Simulation summary

formula, symmetry, case, theory, result
LaB12, Fm-3m, -, r2SCAN, volumetric mass density 4.02 g/cm3; E_compound − E_competing phases 149 meV/atom; cohesive energy E_c 6.21 eV atom⁻¹; density of states at the Fermi level 0.08 per eV per atom
zirconium molybdenum oxide (ZrMoO₅), #15, (010) surface, r2SCAN, γ_surf 0.53 J m⁻²